Relaxed structures from a DFT study of interstitial O near the interface of ZrO2/SiO2 on Si(001)

They can include metastable forms and reference structures, such as a clean host or a free molecule. Learned potentials proposed many of the starting structures, and made any amorphous part.

A periodic cell (H4O131Si122Zr33), relaxed in r2SCAN:
290
Lattice="10.8885 0 0 0 10.8885 0 1.0815 -0.3679 38.1182" pbc="T T T"
O 2.876 2.701 0.157
O 8.331 8.079 0.224
Si 4.06 3.824 0.298
Si 2.047 7.049 0.307
Si 9.48 9.23 0.287
Si 1.622 1.692 0.43
Si 4.143 9.378 0.431
Si 7.22 6.934 0.536
Si 7.551 1.772 0.576
Si 9.212 3.558 0.619
Si 0.282 8.115 1.532
Si 2.857 0.025 1.636
Si 8.511 -0.006 1.732
Si 5.705 2.751 1.658
Si 3.045 5.458 1.689
Si 8.34 5.355 1.827
Si 5.652 8.172 1.765
Si 0.131 2.736 1.861
Si 4.301 1.358 2.993
Si 9.822 6.773 3.008
Si 1.554 9.501 3.008
Si 1.587 4.148 3.064
Si 4.35 6.78 3.134
Si 7.056 9.554 3.065
Si 9.809 1.274 3.209
Si 6.949 4.073 3.176
Si 5.654 0.008 4.405
Si 2.954 2.729 4.381
Si 8.433 8.148 4.38
Si 2.932 8.166 4.404
Si 8.372 2.682 4.461
Si 5.66 5.445 4.541
Si 0.243 5.468 4.454
Si 0.281 10.813 4.505
Si 7.002 1.345 5.807
Si 1.629 1.359 5.797
Si 4.27 4.066 5.82
Si 9.756 4.075 5.792
Si 1.588 6.827 5.805
Si 7.077 6.819 5.812
Si 4.304 9.525 5.782
Si 9.755 9.482 5.814
Si 8.383 -0.02 7.139
Si 2.971 0.006 7.177
Si 0.235 2.712 7.15
Si 5.655 2.716 7.16
Si 8.411 5.435 7.179
Si 2.93 5.456 7.159
Si 0.224 8.144 7.186
Si 5.684 8.174 7.156
Si 9.736 1.349 8.501
Si 4.33 1.369 8.548
Si 1.578 4.101 8.518
Si 7.017 4.072 8.521
Si 4.313 6.798 8.516
Si 1.587 9.519 8.521
Si 7.044 9.533 8.53
Si 9.758 6.795 8.561
Si 5.709 0.016 9.895
Si 11.074 -0.031 9.858
Si 8.365 2.698 9.879
Si 2.97 2.773 9.868
Si 5.666 5.436 9.889
Si 11.112 5.431 9.912
Si 2.967 8.171 9.882
Si 8.383 8.165 9.909
Si 1.574 1.372 11.11
Si 9.697 4.076 11.231
Si 1.599 6.813 11.246
Si 4.364 9.532 11.228
Si 7.041 1.353 11.317
Si 4.332 4.098 11.305
Si 7.002 6.807 11.257
Si 9.721 9.529 11.299
Si 2.978 0.079 12.442
Si 11.073 2.65 12.474
Si 2.979 5.511 12.639
Si 8.351 5.453 12.615
Si 11.124 8.166 12.614
Si 8.343 -0.043 12.729
Si 5.693 2.724 12.694
Si 5.69 8.179 12.661
Si 1.543 4.04 13.751
Si 1.676 9.603 13.79
Si 4.291 1.311 13.97
Si 9.79 1.323 13.972
Si 9.742 6.812 13.971
Si 7.02 4.119 14.076
Si 4.261 6.926 14.082
Si 7.011 9.479 14.187
Si 2.636 2.517 15.112
Si 10.95 5.183 15.114
Si 0.564 0.182 15.208
Si 8.736 2.967 15.242
Si 3.287 8.78 15.273
Si 5.108 10.401 15.28
Si 5.852 5.774 15.351
Si 8.249 7.849 15.499
O 1.578 1.388 15.642
O 9.858 4.083 15.719
O 7.071 6.764 15.809
H 0.856 5.814 16.191
O 3.056 3.32 16.459
O 8.188 2.201 16.579
O 11.21 10.26 16.615
H 5.391 -0.054 16.679
O 5.082 5.441 16.749
O 2.507 8.678 16.745
O 8.919 8.129 16.98
Si 1.296 9.384 17.596
O 6.482 3.616 17.897
Si 2.579 3.396 18.007
O 10.027 5.949 18.01
Si 7.854 2.77 18.061
O 1.06 4.01 18.108
Si 5.297 4.686 18.156
Si 9.788 7.539 18.233
O 11.234 8.264 18.27
O 2.639 1.924 18.645
O 9.219 3.521 18.552
O 3.82 4.226 18.674
Si 10.5 4.54 18.68
O 1.966 10.285 18.761
O 7.418 1.594 19.052
O 5.912 5.621 19.324
Si 2.046 0.782 19.61
O 9.003 7.786 19.657
O 11.427 1.27 19.982
O 6.591 10.181 20.043
O 10.731 4.807 20.248
Si 7.492 0.631 20.335
O 9.08 0.303 20.507
Si 6.338 5.271 20.849
O 2.919 0.619 20.955
Si 10.343 1.067 21.141
O 7.795 4.642 21.128
Si 9.192 8.063 21.253
Zr 5.932 8.906 21.383
O 5.262 4.223 21.496
O 6.304 6.746 21.541
O 10.377 9.022 21.595
O 7.042 1.289 21.729
O 3.237 5.819 21.741
O 9.983 2.466 21.941
Zr 9.704 4.515 21.857
O 4.085 8.306 21.995
O 7.835 8.653 22.047
O 9.326 6.665 22.125
O 2.848 3.202 22.247
Si 3.882 4.432 22.281
O 1.5 7.713 22.273
O 10.965 0.332 22.449
Si 2.978 7.227 22.479
O 5.267 10.413 22.652
Zr 3.194 1.101 22.879
O 11.274 4.815 23.211
Zr 11.539 9.29 23.21
Zr 7.538 6.696 23.359
O 2.54 10.024 23.425
Zr 6.521 0.949 23.636
O 4.889 2.074 23.716
O 1.593 1.842 23.839
O 3.825 4.684 23.929
O 6.417 5.11 23.907
O 8.822 4.918 23.976
Zr 10.411 1.589 24.092
O 8.378 2.063 24.111
O 3.297 7.247 24.15
O 5.845 7.687 24.12
Zr 4.396 9.263 24.232
Zr 1.858 3.853 24.256
Zr 10.405 6.069 24.769
O 8.695 7.505 24.817
O 11.418 7.895 24.788
O 10.656 -0.23 24.877
O 6.248 10.183 24.938
Zr 7.488 3.7 25.093
Zr 4.972 6.022 25.122
O 3.751 0.398 25.243
O 10.994 3.123 25.386
O 1.359 5.52 25.521
O 6.556 1.723 25.703
O 2.717 3.081 26.041
O 5.579 4.121 25.986
Zr 4.579 2.291 26.137
Zr 2.083 7.335 26.132
O 3.713 8.758 26.137
O 6.662 6.304 26.433
O 9.736 6.025 26.647
O 8.595 9.805 26.566
Zr 6.783 -0.211 26.828
O 3.718 6.094 26.771
Zr 8.286 7.639 26.826
Zr 10.509 10.403 26.938
O 1.499 0.82 27.036
O 7.972 3.773 27.024
Zr 3.035 10.464 27.026
O 1.3 9.139 27.052
O 9.958 1.478 27.172
Zr 0.973 2.776 27.286
O 4.81 0.674 27.54
O 6.53 8.807 27.684
Zr 6.424 4.875 27.944
O 1.551 6.771 28.121
O 9.938 8.037 28.069
O 5.041 3.213 28.191
O 7.383 1.069 28.319
O 10.394 3.97 28.326
Zr 8.91 2.526 28.516
O 2.259 3.891 28.542
O 7.97 6.199 28.631
Zr 9.921 5.936 28.803
Zr 3.166 5.714 28.854
O 5.193 6.317 29.035
O 2.832 9.669 29.038
O 10.646 10.354 29.054
Zr 0.843 8.515 29.203
Zr 5.726 1.725 29.379
O 0.913 1.894 29.506
Zr 5.903 8.224 29.5
O 7.264 3.445 29.568
O 5.526 10.436 29.848
O 3.787 1.426 30.029
O 10.751 7.065 30.312
O 9.259 1.889 30.447
Zr 2.424 2.878 30.372
O 2.538 7.26 30.36
O 3.301 4.795 30.639
O 7.451 8.123 30.621
Zr 3.688 10.323 30.661
Zr 10.883 0.504 30.758
O 9.542 4.659 30.957
O 4.661 8.497 31.135
O 11.743 9.386 31.119
O 5.811 2.511 31.436
Zr 7.932 3.255 31.555
O 1.976 0.845 31.777
O 1.098 3.751 31.764
O 2.554 7.12 31.82
Si 10.619 4.542 32.139
Si 7.623 8.401 32.195
O 7.098 4.953 32.28
Zr 10.98 7.919 32.31
O 9.803 -0.012 32.424
O 3.413 3.174 32.459
O 7.339 9.95 32.527
Zr 2.621 5.058 32.644
O 9.043 7.836 32.613
Si 4.843 2.485 32.739
O 7.812 1.702 32.802
O 11.316 5.872 32.766
O 3.157 9.739 32.839
O 6.429 7.563 33.032
Zr 4.19 7.945 33.02
Si 8.355 0.22 33.097
Si 2.766 0.404 33.149
O 4.33 0.956 33.055
O 4.726 5.854 33.181
O 9.87 3.601 33.275
Si 6.374 5.877 33.34
O 5.477 3.221 34.054
O 11.202 8.641 34.157
O 1.967 0.715 34.486
O 2.337 5.027 34.601
O 8.254 0.032 34.722
O 3.13 7.466 34.661
O 7.171 5.779 34.751
Si 10.026 3.403 34.924
O 11.53 2.804 35.293
O 8.812 2.472 35.415
O 3.52 2.46 35.534
O 9.644 4.867 35.501
Si 2.323 6.337 35.546
O 9.215 7.426 35.474
Si 1.986 1.88 35.63
Si 5.14 2.733 35.588
Si 10.723 8.067 35.58
Si 8.482 5.999 35.706
Si 7.846 1.206 35.753
O 6.23 1.515 35.76
O 11.732 6.85 35.945
O 5.459 3.767 36.809
O 10.824 9.161 36.804
O 2.935 5.923 36.99
O 1.902 1.187 37.096
O 8.232 0.744 37.242
O 7.869 5.93 37.207
H 10.777 3.621 37.41
H 5.898 9.606 37.362
O 4.147 7.893 38.007

A periodic cell (H4O131Si122Zr33, charge -1, net moment 1 μB), relaxed in r2SCAN:
290
Lattice="10.8885 0 0 0 10.8885 0 1.0815 -0.3679 38.1182" pbc="T T T"
O 3.045 8.216 0.02
O 2.897 2.733 0.259
Si 4.088 3.846 0.301
O 8.34 8.098 0.299
Si 9.487 9.247 0.265
Si 1.63 1.73 0.446
Si 2.016 7.011 0.399
Si 4.126 9.361 0.445
Si 7.555 1.765 0.523
Si 7.213 6.955 0.522
Si 9.22 3.564 0.624
Si 0.265 8.129 1.584
Si 2.855 0.034 1.65
Si 8.511 0.007 1.735
Si 5.725 2.746 1.668
Si 3.062 5.442 1.763
Si 8.33 5.359 1.829
Si 5.656 8.183 1.792
Si 0.124 2.746 1.898
Si 4.306 1.361 2.998
Si 9.803 6.775 3.025
Si 1.551 9.515 3.031
Si 1.59 4.139 3.102
Si 7.063 9.564 3.074
Si 9.8 1.278 3.226
Si 6.953 4.074 3.187
Si 4.361 6.791 3.167
Si 5.655 0.013 4.426
Si 2.957 2.716 4.416
Si 8.424 8.148 4.41
Si 2.929 8.175 4.435
Si 8.371 2.688 4.489
Si 0.234 5.47 4.48
Si 0.273 10.817 4.533
Si 5.664 5.441 4.569
Si 7 1.346 5.828
Si 1.624 1.353 5.824
Si 4.271 4.063 5.843
Si 9.755 4.074 5.818
Si 1.584 6.827 5.824
Si 7.074 6.815 5.839
Si 4.306 9.529 5.803
Si 9.753 9.479 5.837
Si 2.966 0 7.208
Si 8.378 -0.024 7.167
Si 0.233 2.708 7.182
Si 5.653 2.712 7.192
Si 8.408 5.431 7.211
Si 2.925 5.451 7.186
Si 0.22 8.14 7.215
Si 5.677 8.17 7.185
Si 9.731 1.343 8.528
Si 1.575 4.095 8.544
Si 7.016 4.065 8.549
Si 4.307 6.792 8.541
Si 1.583 9.512 8.548
Si 4.324 1.364 8.574
Si 9.756 6.788 8.588
Si 7.039 9.526 8.554
Si 5.702 0.009 9.925
Si 11.069 -0.039 9.892
Si 8.361 2.688 9.916
Si 2.963 2.764 9.903
Si 5.66 5.426 9.92
Si 11.106 5.419 9.945
Si 2.959 8.162 9.914
Si 8.378 8.156 9.937
Si 1.567 1.362 11.143
Si 7.032 1.343 11.347
Si 4.328 4.086 11.334
Si 9.696 4.062 11.266
Si 1.591 6.799 11.273
Si 7 6.795 11.281
Si 4.357 9.523 11.252
Si 9.714 9.517 11.325
Si 2.97 0.067 12.481
Si 11.069 2.633 12.526
Si 11.11 8.144 12.644
Si 5.686 2.714 12.733
Si 8.342 5.437 12.653
Si 2.972 5.497 12.668
Si 5.685 8.168 12.684
Si 8.332 -0.059 12.759
Si 1.542 4.033 13.789
Si 1.668 9.574 13.808
Si 4.283 1.3 14.007
Si 9.775 1.296 14.008
Si 9.729 6.795 14.005
Si 7.014 4.106 14.113
Si 4.261 6.913 14.095
Si 6.998 9.461 14.209
Si 0.549 0.138 15.245
Si 2.622 2.503 15.164
Si 10.95 5.175 15.159
Si 8.723 2.942 15.295
Si 3.283 8.755 15.296
Si 5.102 10.387 15.312
Si 5.832 5.757 15.398
Si 8.234 7.838 15.538
O 1.552 1.361 15.609
O 9.862 4.055 15.71
O 7.051 6.753 15.838
H 0.877 5.812 16.21
O 3.007 3.245 16.535
O 8.163 2.184 16.612
O 11.242 10.231 16.649
H 5.395 -0.075 16.708
O 5.009 5.414 16.748
O 2.504 8.62 16.743
O 8.923 8.172 16.974
Si 1.329 9.351 17.647
O 6.426 3.606 17.846
O 9.98 5.962 17.905
Si 7.803 2.777 18.102
Si 2.493 3.359 18.088
O 0.994 4.021 18.097
Si 5.237 4.658 18.175
Si 9.779 7.54 18.242
O 11.245 8.233 18.271
O 9.161 3.568 18.524
O 3.765 4.187 18.694
Si 10.441 4.59 18.689
O 2.469 1.912 18.756
O 2.072 10.239 18.753
O 7.343 1.609 19.073
O 5.862 5.616 19.297
O 8.994 7.783 19.637
Si 2.054 0.677 19.732
O 6.476 10.172 20.002
O 11.424 0.903 20.188
O 10.682 4.973 20.207
Si 7.421 0.584 20.329
O 8.99 0.186 20.42
Si 6.294 5.288 20.841
O 3.022 0.568 20.997
O 7.751 4.677 21.079
Si 10.175 0.971 21.206
Si 9.205 8.09 21.243
Zr 5.881 8.901 21.397
O 9.827 2.521 21.495
O 5.213 4.229 21.455
O 6.26 6.767 21.501
O 10.406 9.059 21.513
O 7.031 1.234 21.738
O 3.171 5.785 21.729
Zr 9.667 4.45 21.821
O 4.02 8.284 21.885
O 7.831 8.665 22.004
O 9.344 6.694 22.109
O 2.843 3.152 22.27
Si 3.849 4.414 22.28
O 1.44 7.693 22.277
Si 2.925 7.218 22.438
O 10.509 0.372 22.682
O 5.248 10.39 22.67
Zr 3.198 1.086 22.964
O 11.243 4.712 23.147
Zr 11.477 9.309 23.222
Zr 7.555 6.703 23.317
O 2.475 10.005 23.383
Zr 6.553 0.888 23.667
O 4.949 2.067 23.7
O 1.478 1.765 23.815
O 6.426 5.106 23.841
O 3.814 4.665 23.915
O 8.817 4.893 23.889
O 8.469 2.027 24.09
O 3.301 7.252 24.097
O 5.835 7.687 24.051
Zr 1.818 3.794 24.235
Zr 4.361 9.243 24.225
Zr 10.409 1.431 24.562
Zr 10.411 6.042 24.682
O 11.414 7.861 24.74
O 8.674 7.461 24.799
Zr 7.505 3.664 25.024
O 6.187 10.147 24.968
O 10.724 10.394 25.005
O 3.711 0.423 25.13
Zr 5.001 6 25.062
O 1.391 5.51 25.378
O 11.038 3.169 25.48
O 6.598 1.688 25.666
O 5.62 4.105 25.941
O 2.761 3.043 25.99
Zr 2.076 7.308 26.049
Zr 4.638 2.29 26.095
O 3.688 8.799 26.096
O 6.676 6.261 26.406
O 9.8 5.99 26.56
O 8.483 9.688 26.552
O 3.718 6.111 26.658
O 1.384 0.822 26.878
O 9.815 1.313 26.917
O 8.048 3.702 26.924
Zr 8.268 7.553 26.85
Zr 6.676 10.535 26.9
Zr 10.4 10.15 27.036
Zr 2.958 10.521 26.967
O 1.359 9.073 27.053
Zr 1.094 2.778 27.339
O 4.759 0.668 27.468
O 6.409 8.701 27.726
Zr 6.536 4.818 27.932
O 1.37 6.565 27.955
O 9.999 8.094 27.954
O 5.147 3.141 28.14
O 7.365 0.956 28.326
O 10.433 3.893 28.281
Zr 8.914 2.403 28.383
O 2.425 3.858 28.48
O 8.169 6.089 28.544
Zr 3.236 5.833 28.707
Zr 10.164 5.922 28.668
O 5.299 6.108 29.01
O 2.554 10.292 29.004
Zr 1.166 8.493 29.115
O 10.689 10.304 29.086
O 3.257 7.841 29.183
Zr 5.7 1.66 29.385
O 1.012 1.946 29.472
O 7.353 3.392 29.494
Zr 5.508 8.182 29.502
O 5.315 10.412 29.74
O 3.822 1.559 30.168
O 11.081 7.061 30.234
O 9.346 1.845 30.331
Zr 2.453 3.039 30.372
O 7.178 8.093 30.519
O 2.896 5.164 30.579
Zr 10.99 0.531 30.697
Zr 3.509 10.369 30.695
O 9.636 4.605 30.971
O 1.223 9.377 31.064
O 4.57 8.644 31.335
O 5.948 2.467 31.44
Zr 8.013 3.276 31.466
O 2.004 0.924 31.828
O 1.154 3.699 31.909
Si 7.683 8.418 32.007
Si 10.674 4.52 32.183
O 9.192 7.945 32.235
Zr 11.191 7.937 32.232
O 3.641 3.462 32.251
O 7.122 4.942 32.261
O 9.97 0.024 32.399
O 7.495 9.996 32.371
O 2.481 7.269 32.515
Si 4.922 2.615 32.687
Zr 2.615 5.247 32.661
O 7.998 1.748 32.764
O 11.294 5.884 32.779
Si 8.488 0.236 33.008
O 6.626 7.612 33.028
O 3.171 9.889 33.084
Si 2.779 0.544 33.219
O 4.296 1.181 33.159
O 4.794 5.988 33.203
Zr 4.124 8.056 33.233
Si 6.441 5.964 33.279
O 9.906 3.654 33.362
O 5.525 3.318 34.055
O 11.182 8.698 34.127
O 1.927 0.901 34.522
O 8.303 0.062 34.655
O 2.442 5.194 34.659
O 7.224 5.784 34.724
Si 10.061 3.474 34.979
O 3.443 7.618 35.152
O 11.578 2.968 35.422
O 8.896 2.483 35.493
O 9.258 7.455 35.49
Si 10.765 8.112 35.539
O 3.568 2.559 35.618
Si 5.194 2.795 35.555
O 9.655 4.902 35.623
Si 7.895 1.222 35.691
O 6.284 1.574 35.741
Si 2.018 2.021 35.67
Si 8.492 6.043 35.687
Si 2.448 6.45 35.659
O 11.826 6.977 35.993
O 5.513 3.782 36.846
O 10.802 9.206 36.81
O 1.922 1.276 37.133
O 8.226 0.724 37.214
O 2.842 5.839 37.151
O 7.839 6.012 37.2
H 5.854 9.561 37.353
H 10.842 3.673 37.461

A periodic cell (H4O131Si122Zr33), relaxed in r2SCAN:
290
Lattice="10.8885 0 0 0 10.8885 0 1.0815 -0.3679 38.1182" pbc="T T T"
O 2.846 2.719 0.153
O 8.314 8.099 0.237
Si 4.03 3.84 0.285
Si 9.454 9.258 0.305
Si 1.586 1.719 0.427
Si 1.994 7.034 0.424
Si 4.096 9.368 0.444
Si 7.198 6.957 0.535
Si 7.513 1.79 0.595
Si 9.182 3.571 0.632
Si 2.822 0.042 1.632
Si 0.237 8.141 1.583
Si 8.48 0.013 1.749
Si 5.67 2.774 1.667
Si 3.035 5.444 1.744
Si 8.31 5.373 1.831
Si 5.629 8.185 1.774
Si 0.103 2.752 1.874
Si 4.269 1.37 2.995
Si 9.782 6.785 3.033
Si 1.53 9.526 3.029
Si 1.562 4.144 3.094
Si 7.03 9.565 3.078
Si 9.785 1.288 3.223
Si 6.921 4.092 3.184
Si 4.34 6.791 3.157
Si 5.625 0.022 4.411
Si 2.929 2.728 4.402
Si 2.911 8.18 4.414
Si 8.401 8.16 4.401
Si 8.347 2.698 4.468
Si 0.217 5.479 4.468
Si 0.257 10.831 4.524
Si 5.645 5.458 4.563
Si 1.607 1.366 5.819
Si 6.979 1.356 5.811
Si 4.25 4.073 5.831
Si 9.732 4.084 5.804
Si 1.567 6.838 5.812
Si 7.056 6.829 5.836
Si 4.284 9.536 5.792
Si 9.734 9.492 5.826
Si 8.36 -0.009 7.145
Si 2.951 0.011 7.191
Si 0.213 2.723 7.163
Si 5.636 2.724 7.169
Si 8.393 5.444 7.194
Si 2.91 5.465 7.165
Si 0.204 8.153 7.194
Si 5.661 8.185 7.169
Si 9.716 1.356 8.508
Si 1.561 4.11 8.525
Si 6.998 4.077 8.53
Si 4.293 6.803 8.525
Si 1.569 9.523 8.531
Si 7.027 9.541 8.537
Si 4.314 1.374 8.556
Si 9.744 6.802 8.571
Si 5.694 0.02 9.903
Si 11.056 -0.026 9.863
Si 8.347 2.703 9.886
Si 2.954 2.779 9.871
Si 5.649 5.441 9.896
Si 11.097 5.438 9.92
Si 2.95 8.175 9.89
Si 8.367 8.172 9.913
Si 1.56 1.376 11.11
Si 9.682 4.08 11.233
Si 4.353 9.532 11.233
Si 7.027 1.355 11.323
Si 4.317 4.1 11.309
Si 1.585 6.816 11.254
Si 6.989 6.811 11.26
Si 9.705 9.533 11.303
Si 2.967 0.083 12.438
Si 11.059 2.652 12.472
Si 2.965 5.51 12.642
Si 8.339 5.457 12.616
Si 11.11 8.171 12.616
Si 8.329 -0.041 12.735
Si 5.678 2.725 12.697
Si 5.68 8.178 12.668
Si 1.528 4.038 13.749
Si 1.668 9.606 13.783
Si 4.279 1.308 13.971
Si 9.783 1.324 13.971
Si 9.733 6.814 13.973
Si 7.012 4.117 14.074
Si 4.254 6.914 14.085
Si 7 9.48 14.194
Si 2.624 2.516 15.106
Si 10.94 5.182 15.114
Si 0.559 0.184 15.203
Si 8.729 2.968 15.237
Si 3.277 8.767 15.257
Si 5.092 10.396 15.282
Si 5.849 5.765 15.355
Si 8.24 7.847 15.5
O 1.569 1.39 15.654
O 9.847 4.084 15.722
O 7.061 6.763 15.807
H 0.845 5.811 16.192
O 3.06 3.339 16.44
O 8.18 2.198 16.571
O 11.197 10.242 16.599
H 5.366 -0.06 16.683
O 2.485 8.638 16.721
O 5.107 5.418 16.764
O 8.909 8.111 16.985
Si 1.284 9.357 17.569
O 6.49 3.584 17.944
Si 2.594 3.392 17.989
O 10.025 5.928 18.019
Si 7.868 2.742 18.065
O 1.073 3.994 18.108
Si 5.313 4.669 18.172
Si 9.781 7.518 18.231
O 11.224 8.249 18.267
O 2.673 1.904 18.592
O 9.238 3.489 18.551
O 3.829 4.214 18.678
Si 10.51 4.518 18.679
O 1.975 10.262 18.718
O 7.457 1.538 19.034
O 5.927 5.606 19.343
Si 2.071 0.763 19.546
O 9 7.764 19.66
O 0.573 1.273 19.929
O 6.65 10.119 20.035
O 10.748 4.783 20.249
Si 7.542 0.574 20.314
O 9.134 0.266 20.493
O 2.953 0.58 20.886
Si 6.386 5.224 20.852
Si 10.402 1.041 21.104
O 7.838 4.576 21.104
Si 9.202 8.029 21.255
Zr 5.971 8.836 21.368
O 5.309 4.17 21.491
O 6.369 6.686 21.57
O 10.394 8.98 21.596
O 7.094 1.234 21.711
O 3.275 5.768 21.759
O 10.039 2.431 21.924
Zr 9.733 4.494 21.862
O 4.12 8.25 21.953
O 9.334 6.627 22.114
O 7.865 8.622 22.076
O 2.873 3.157 22.2
Si 3.92 4.37 22.26
O 1.532 7.661 22.26
O 11.07 0.304 22.389
Si 3.014 7.189 22.47
O 5.346 10.327 22.652
Zr 3.171 1.033 22.807
O 11.315 4.842 23.197
Zr 0.679 9.237 23.191
Zr 7.594 6.664 23.397
O 2.573 9.966 23.359
Zr 6.605 0.873 23.613
O 4.91 1.977 23.646
O 1.631 1.826 23.819
O 3.885 4.583 23.921
O 6.479 5.035 23.918
Zr 10.447 1.562 24.029
O 8.875 4.903 24.001
O 8.431 2.028 24.075
O 3.35 7.217 24.141
O 5.89 7.649 24.12
Zr 1.864 3.85 24.218
Zr 4.428 9.231 24.238
Zr 10.448 6.046 24.82
O 11.477 7.863 24.785
O 10.636 10.628 24.814
O 8.754 7.493 24.851
O 6.248 10.162 24.981
Zr 7.541 3.647 25.135
Zr 5.039 5.956 25.085
O 3.73 0.328 25.162
O 10.997 3.127 25.321
O 6.601 1.698 25.626
O 1.406 5.498 25.558
Zr 4.54 2.246 25.775
O 2.717 3.061 25.989
O 5.61 4.037 26.055
Zr 2.155 7.339 26.145
O 3.744 8.789 26.169
O 6.732 6.293 26.415
O 3.783 6.042 26.649
O 8.603 9.817 26.607
O 9.805 6.021 26.702
Zr 6.798 -0.213 26.871
Zr 8.329 7.617 26.863
Zr 10.527 10.459 26.896
O 1.476 0.827 26.962
O 8.014 3.778 27.044
O 1.297 9.165 27.002
O 9.933 1.511 27.12
Zr 3.037 10.507 27.052
Zr 0.949 2.781 27.233
O 4.704 0.981 27.435
O 6.569 8.794 27.693
Zr 6.518 4.961 28.009
O 9.987 7.977 28.134
O 1.918 6.916 28.206
O 7.283 1.163 28.297
O 10.406 3.963 28.331
Zr 8.917 2.515 28.544
O 2.253 3.814 28.451
O 4.904 3.736 28.602
Zr 3.384 5.517 28.668
O 8.036 6.212 28.673
Zr 9.974 5.902 28.899
O 5.243 6.45 28.998
O 2.719 9.796 29.047
O 10.589 10.38 28.998
Zr 0.829 8.563 29.137
Zr 5.609 1.945 29.293
O 0.861 1.912 29.493
Zr 5.889 8.38 29.537
O 7.292 3.472 29.554
O 5.361 10.468 29.593
O 3.727 1.543 30.009
Zr 2.316 2.986 30.35
O 11.08 6.965 30.273
O 9.221 1.856 30.453
O 7.504 8.192 30.546
O 2.876 5.131 30.559
Zr 3.637 10.453 30.682
Zr 10.868 0.504 30.752
O 9.534 4.648 30.929
O 4.169 8.298 30.89
O 11.745 9.394 31.052
O 5.835 2.436 31.399
Zr 7.905 3.215 31.586
O 1.921 0.904 31.742
O 5.114 9.146 31.669
O 1.036 3.673 31.858
Si 7.764 8.368 32.138
O 3.508 3.358 32.237
Si 10.561 4.504 32.157
O 7.035 4.885 32.285
O 9.22 7.808 32.421
Zr 11.196 7.903 32.359
O 9.913 0.129 32.504
O 2.4 7.19 32.517
O 7.529 9.918 32.518
Si 4.81 2.527 32.668
Zr 2.51 5.154 32.681
O 7.795 1.681 32.838
O 11.229 5.811 32.814
O 2.982 9.785 32.879
O 4.205 1.029 32.983
O 6.612 7.524 32.972
Si 8.432 0.234 33.138
Si 2.655 0.448 33.146
O 4.741 5.964 33.209
O 9.752 3.598 33.278
Si 6.394 5.914 33.319
Zr 4.029 7.973 33.26
O 5.42 3.219 34.014
O 11.175 8.732 34.171
O 1.873 0.798 34.478
O 2.429 5.201 34.651
O 7.185 5.763 34.739
O 8.276 0.053 34.76
Si 9.973 3.436 34.933
O 3.39 7.626 35.099
O 11.498 2.887 35.284
O 3.476 2.499 35.513
O 8.775 2.506 35.461
O 9.644 4.904 35.511
O 9.228 7.453 35.464
Si 1.936 1.942 35.632
Si 5.104 2.752 35.558
Si 10.72 8.132 35.589
O 6.195 1.533 35.732
Si 8.476 6.034 35.698
Si 2.405 6.44 35.687
Si 7.814 1.228 35.767
O 11.788 6.969 35.953
O 5.424 3.776 36.792
O 10.785 9.215 36.828
O 1.855 1.243 37.095
O 2.83 5.865 37.144
O 7.855 5.972 37.199
O 8.164 0.77 37.267
H 5.824 9.565 37.346
H 10.749 3.629 37.423
O 4.096 7.861 38.092
